According to DFT-r2SCAN, AlCoIrZr (F$\bar{4}$3m) has a lattice constant a of 6.228 Å, a density of 10.15 g/cm³, a mean distance to the nearest neighbour of 2.697 Å, a shortest distance from Ir to its first shell of neighbours of 2.697 Å and a longest distance from Ir to its first shell of neighbours of 2.697 Å. At the LDA+SOC level, IrRuTiMg (F$\bar{4}$3m) (under biaxial strain of -2% in the (111) plane) shows a density of states within about 0.2 eV of the Fermi level of 0.708 states/eV per atom and a mean Fermi velocity of 4.154 10⁵ m/s.